DFT results

dipotassium hexachlorotungstate [Fm-3m, No. 225], +1% biaxial strain in the (001) plane, other dimensions held by DFT-r2SCAN => average nearest-neighbor distance 2.616 angstrom, shortest bond length from Cl to its first coordination sphere 2.368 angstrom, longest Cl–neighbour distance in the first coordination sphere 2.373 angstrom
MnBi2Te4, sheet, -0.8% biaxial strain in its plane by DFT-PBEsol => average nearest-neighbor distance 2.944 angstrom, thickness excluding van der Waals radii 10.85 angstrom, shortest bond length from Te to its first coordination sphere 2.862 angstrom, longest Te–neighbour distance in the first coordination sphere 3.007 angstrom
Sb3GaSe4Te2, sheet, +0.5% biaxial strain in its plane by DFT-PBE => average nearest-neighbor distance 2.688 angstrom, thickness excluding van der Waals radii 8.003 angstrom, shortest bond length from Ga to its first coordination sphere 2.432 angstrom, longest Ga–neighbour distance in the first coordination sphere 2.553 angstrom
KSbS2 [C2/c, No. 15], +2.25% shear strain between [001] and [010] by DFT-r2SCAN => average nearest-neighbor distance 2.631 angstrom, shortest bond length from K to its first coordination sphere 3.210 angstrom, longest K–neighbour distance in the first coordination sphere 3.248 angstrom
Sn4Se3STe4, sheet, -1% biaxial strain in its plane by DFT-PBE => average nearest-neighbor distance 2.779 angstrom, thickness excluding van der Waals radii 3.443 angstrom, shortest bond length from Sn to its first coordination sphere 2.652 angstrom, longest Sn–neighbour distance in the first coordination sphere 2.938 angstrom
ordered Hf0.5Zr0.5GeO4 [C222, No. 21], on the lattice of HfZrTi2O8 by DFT-PBE => average nearest-neighbor distance 1.963 angstrom, average nearest-neighbor distance at the 6-coordinate Ge site 1.967 angstrom
CoNi2Ge6 [I4/mmm, No. 139], +1% biaxial strain in the (001) plane, other dimensions held by DFT-PBE => average nearest-neighbor distance 2.484 angstrom, shortest bond length from Ni to its first coordination sphere 2.492 angstrom, longest Ni–neighbour distance in the first coordination sphere 2.517 angstrom
In2Ga5P7 [R3m], +4.5% uniaxial strain along [1-100], other dimensions held by DFT-PBEsol => average nearest-neighbor distance 2.395 angstrom, shortest bond length from In to its first coordination sphere 2.503 angstrom, longest In–neighbour distance in the first coordination sphere 2.560 angstrom
AlTaSe4 [P-6m2, No. 187], on the lattice of AlTaS4 by PBE+D3(BJ) => average nearest-neighbor distance 2.506 angstrom, average nearest-neighbor distance at the 3-coordinate Se site 2.506 angstrom
hcp lutecium, +3% biaxial strain in the (0001) plane, other dimensions held by DFT-r2SCAN => average nearest-neighbor distance 3.440 angstrom, shortest bond length from Lu to its first coordination sphere 3.440 angstrom, longest Lu–neighbour distance in the first coordination sphere 3.613 angstrom
ordered CaZr0.5Ti0.5O3 [Amm2, No. 38], on the lattice of Sr2ZrTiO6 by DFT-PBE => average nearest-neighbor distance 2.033 angstrom, average nearest-neighbor distance at the 12-coordinate Ca site 2.892 angstrom
Ti2STe2Se, sheet, +1% biaxial strain in its plane by DFT (LDA) => average nearest-neighbor distance 2.533 angstrom, thickness excluding van der Waals radii 3.663 angstrom, shortest bond length from Ti to its first coordination sphere 2.392 angstrom, longest Ti–neighbour distance in the first coordination sphere 2.749 angstrom